## OH-terminated β-Ga2O3(010) with 5.8 terminal OH/nm² plus 5.8 bridging OH/nm², reaction O-H* + Zr(NMe2)4 → O-Zr(NMe2)3* + HNMe2 (first ligand exchange), A = 1.37 nm² per surface cell
r2SCAN+rVV10 results
remark: a surface atom is also pulled from its site; other bonds change too
zero-point correction to the reaction energy (from the separated reactants to the separated products): 0.02 eV

## Ge(111) with every top Ge atom bearing a single H, etch step (*Ge)3GeI + I2(g) → (*Ge)2GeI2 + *GeI (I2 breaking the Ge-Ge back bond), surface area of 1.25 nm² per cell
r2SCAN+rVV10 results
remark: a ligand bridges two atoms, which the equation doesn't show; other bonds change too
zero-point correction to the reaction energy (from the separated reactants to the product): 0.00 eV

## otherwise hydrogen-terminated Si(110) surface, reaction Ge2H5* + H* → GeH2* + GeH4(g) (elimination from an adsorbed fragment; the group's GeH3 leaves with the other site's H, and its Ge atom bonds to that site) at two bonded surface atoms (Ge-Ge2H5 and Ge-H), in-plane supercell area of 1.25 nm²
r2SCAN+rVV10 results
zero-point correction to the reaction energy (to the separated products): -0.05 eV

## hydroxylated rutile SnO2(110) with 4.7 terminal OH and 4.7 bridging OH per nm², reaction O-InCl2* + H2O → O-InCl(OH)* + HCl (co-reactant's ligand exchange; following O-H* + InCl3 → O-InCl2* + HCl; the grafted In is bonded to one O and one OH of the surface), A = 1.29 nm² per surface cell
r2SCAN+rVV10 results
remark: other bonds change too; sensitive to the slab's thickness
zero-point correction to the reaction energy (from the separated reactants to the separated products): -0.04 eV